{"compound": "MgO", "space_group": "Fm-3m", "system": "Al on Mg's site next to a vacancy of Mg, charge -1", "method": "DFT-r2SCAN", "remark": "such values missed their lab check", "initial-state O 1s binding-energy shift from the perfect crystal (mean over 2 atoms 1.5 Å from the defect's centre) [eV]": -0.62, "initial-state O 1s binding-energy shift from the perfect crystal (mean over 2 atoms 2.5 Å from the defect's centre) [eV]": 0.11, "initial-state O 1s binding-energy shift from the perfect crystal (mean over 2 atoms 2.7 Å from the defect's centre) [eV]": -1.23, "initial-state O 1s binding-energy shift from the perfect crystal (mean over 2 atoms 3.3 Å from the defect's centre) [eV]": -0.02, "initial-state O 1s binding-energy shift from the perfect crystal (mean over 2 atoms 3.4 Å from the defect's centre) [eV]": -1.21}
{"compound": "baddeleyite-type HfO2", "system": "Ba-for-Hf substitution adjacent to a W-for-Hf substitution (Ba_Hf–W_Hf), charge 0", "method": "DFT-r2SCAN", "remark": "such values missed their lab check", "initial-state O 1s binding-energy shift from the perfect crystal (one atom 1.3 Å from the defect's centre) [eV]": 0.69, "initial-state O 1s binding-energy shift from the perfect crystal (one atom 1.5 Å from the defect's centre) [eV]": 0.96, "initial-state O 1s binding-energy shift from the perfect crystal (one atom 2.4 Å from the defect's centre) [eV]": 1.15, "initial-state O 1s binding-energy shift from the perfect crystal (one atom 2.6 Å from the defect's centre) [eV]": 0.05, "initial-state O 1s binding-energy shift from the perfect crystal (one atom 2.9 Å from the defect's centre) [eV]": -0.75, "initial-state O 1s binding-energy shift from the perfect crystal (one atom 3.0 Å from the defect's centre) [eV]": -0.31}
{"compound": "rhombohedral LaAlO3", "system": "Ca-for-La substitution adjacent to H in an interstitial position (Ca_La–H_i), charge 0", "method": "DFT-r2SCAN", "remark": "such values missed their lab check", "initial-state O 1s binding-energy shift from the perfect crystal (one atom 2.9 Å from the defect's centre) [eV]": -0.15, "initial-state O 1s binding-energy shift from the perfect crystal (one atom 3.0 Å from the defect's centre, the lower in value of 2 sorts there) [eV]": -0.16, "initial-state O 1s binding-energy shift from the perfect crystal (one atom 3.0 Å from the defect's centre, the higher in value of 2 sorts there) [eV]": -0.10, "initial-state O 1s binding-energy shift from the perfect crystal (one atom 3.2 Å from the defect's centre) [eV]": -0.06, "initial-state O 1s binding-energy shift from the perfect crystal (mean over 2 atoms 3.5 Å from the defect's centre) [eV]": -0.04, "initial-state O 1s binding-energy shift from the perfect crystal (one atom 3.7 Å from the defect's centre) [eV]": 0.02}
{"compound": "A-type La2O3", "system": "Hf-for-La substitution adjacent to a Si-for-La substitution (Hf_La–Si_La), charge +2", "method": "DFT-r2SCAN", "remark": "such values missed their lab check", "initial-state O 1s binding-energy shift from the perfect crystal (one atom 0.9 Å from the defect's centre) [eV]": 0.97, "initial-state O 1s binding-energy shift from the perfect crystal (one atom 2.1 Å from the defect's centre) [eV]": 0.45, "initial-state O 1s binding-energy shift from the perfect crystal (mean over 2 atoms 2.5 Å from the defect's centre) [eV]": 0.40, "initial-state O 1s binding-energy shift from the perfect crystal (mean over 2 atoms 2.9 Å from the defect's centre, the lower in value of 2 sorts there) [eV]": 0.48, "initial-state O 1s binding-energy shift from the perfect crystal (mean over 2 atoms 2.9 Å from the defect's centre, the higher in value of 2 sorts there) [eV]": 0.72, "initial-state O 1s binding-energy shift from the perfect crystal (one atom 3.8 Å from the defect's centre) [eV]": 0.65}